First-principles data

Q: What does Boltzmann equation in PET-MAD, on a structure that the potential relaxed and DFT didn't give for Tl₃InSe₃ (space group P-1) (temperature: 300)?
A: The average fractional linewidth Γ/ω at room temperature from the phonon BTE with an ML potential is 12.60 %.

Task: estimate the Boltzmann equation in PET-MAD, on a structure that the potential relaxed and DFT didn't result for PbTe (space group Fm-3m) (temperature: 300).
Answer: average fractional linewidth Γ/ω at room temperature from the phonon BTE with an ML potential 12.64 %

Q: What does Boltzmann equation in PET-OMat, on a structure that the potential relaxed and DFT didn't give for CuPtO₂ (space group Pmna) (temperature: 300)?
A: The average fractional linewidth Γ/ω at room temperature from the phonon BTE with an ML potential is 1.02 %, the MLIP-BTE fraction of phonon thermal conductivity arising from intermode tunneling at room temperature is 0.50 %, the four-phonon scattering fraction for heat-carrying phonons at room temperature (BTE, MLIP) is 12.9 % and the phonon mean free path at 50% cumulative lattice thermal conductivity at room temperature (BTE, machine-learning potential) is 106.5 nm.

Q: What does Boltzmann equation in PET-MAD, on a structure that the potential relaxed and DFT didn't give for cesium phosphate (Cs₃PO₄) (space group Pnma) (temperature: 300)?
A: The average fractional linewidth Γ/ω at room temperature from the phonon BTE with an ML potential is 15.70 %.

Task: estimate the Boltzmann equation in PET-OMat, on a structure that the potential relaxed and DFT didn't result for HgNi₃O₂(TeO₃)₂ (space group R-3m) (temperature: 300).
Answer: average fractional linewidth Γ/ω at room temperature from the phonon BTE with an ML potential 2.30 %, MLIP-BTE fraction of phonon thermal conductivity arising from intermode tunneling at room temperature 6.00 %, four-phonon scattering fraction for heat-carrying phonons at room temperature (BTE, MLIP) 5.0 % and phonon mean free path at 50% cumulative lattice thermal conductivity at room temperature (BTE, machine-learning potential) 40.8 nm

Task: estimate the Boltzmann equation in PET-OMat, on a structure that the potential relaxed and DFT didn't result for iron(III) fluoride (FeF₃) (space group Fd-3m) (temperature: 300).
Answer: average fractional linewidth Γ/ω at room temperature from the phonon BTE with an ML potential 2.83 %, MLIP-BTE fraction of phonon thermal conductivity arising from intermode tunneling at room temperature 12.42 %, four-phonon scattering fraction for heat-carrying phonons at room temperature (BTE, MLIP) 10.8 % and phonon mean free path at 50% cumulative lattice thermal conductivity at room temperature (BTE, machine-learning potential) 29.7 nm

Q: What does Boltzmann equation in PET-OMat, on a structure that the potential relaxed and DFT didn't give for TlCoPO₄ (space group P2₁) (temperature: 300)?
A: The average fractional linewidth Γ/ω at room temperature from the phonon BTE with an ML potential is 8.83 %.

Q: What does Boltzmann equation in PET-MAD, on a structure that the potential relaxed and DFT didn't give for ordered CsBa₀.₂₅Sr₀.₇₅AsO₃ (space group P1) (temperature: 300)?
A: The average fractional linewidth Γ/ω at room temperature from the phonon BTE with an ML potential is 8.00 %.

Q: What does Boltzmann equation in PET-MAD, on a structure that the potential relaxed and DFT didn't give for CsRbWO₂F₄ (space group Cm) (temperature: 300)?
A: The average fractional linewidth Γ/ω at room temperature from the phonon BTE with an ML potential is 9.90 %.

Task: estimate the Boltzmann equation in PET-MAD, on a structure that the potential relaxed and DFT didn't result for dibismuth trimolybdenum dodecaoxide (Bi₂Mo₃O₁₂) (space group C2/c) (temperature: 300).
Answer: average fractional linewidth Γ/ω at room temperature from the phonon BTE with an ML potential 9.86 %

Task: estimate the Boltzmann equation in PET-MAD, on a structure that the potential relaxed and DFT didn't result for Bi₂Se₂O₉ (space group P4₁2₁2) (temperature: 300).
Answer: average fractional linewidth Γ/ω at room temperature from the phonon BTE with an ML potential 21.40 %

Q: What does Boltzmann equation in PET-MAD, on a structure that the potential relaxed and DFT didn't give for K₂HgGeSe₄ (space group C2/c) (temperature: 300)?
A: The average fractional linewidth Γ/ω at room temperature from the phonon BTE with an ML potential is 10.54 %.

Task: estimate the Boltzmann equation in PET-OMat, on a structure that the potential relaxed and DFT didn't result for Ba5Co2N4 (space group P4/ncc) (temperature: 300).
Answer: average fractional linewidth Γ/ω at room temperature from the phonon BTE with an ML potential 6.19 %, MLIP-BTE fraction of phonon thermal conductivity arising from intermode tunneling at room temperature 28.91 %, four-phonon scattering fraction for heat-carrying phonons at room temperature (BTE, MLIP) 9.0 % and phonon mean free path at 50% cumulative lattice thermal conductivity at room temperature (BTE, machine-learning potential) 15.3 nm

Q: What does Boltzmann equation in PET-MAD, on a structure that the potential relaxed and DFT didn't give for Na₄PbGe₃ (space group P-43n) (temperature: 300)?
A: The average fractional linewidth Γ/ω at room temperature from the phonon BTE with an ML potential is 9.31 %.

Task: estimate the Boltzmann equation in PET-MAD, on a structure that the potential relaxed and DFT didn't result for LiGaGe₂Si₅As₂ (space group P3m1) (temperature: 300).
Answer: average fractional linewidth Γ/ω at room temperature from the phonon BTE with an ML potential 0.56 %, MLIP-BTE fraction of phonon thermal conductivity arising from intermode tunneling at room temperature 0.72 %, four-phonon scattering fraction for heat-carrying phonons at room temperature (BTE, MLIP) 7.9 % and phonon mean free path at 50% cumulative lattice thermal conductivity at room temperature (BTE, machine-learning potential) 90.0 nm

Task: estimate the Boltzmann equation in PET-OMat, on a structure that the potential relaxed and DFT didn't result for Cs₅NiO₄ (space group P2₁/c) (temperature: 300).
Answer: average fractional linewidth Γ/ω at room temperature from the phonon BTE with an ML potential 9.65 %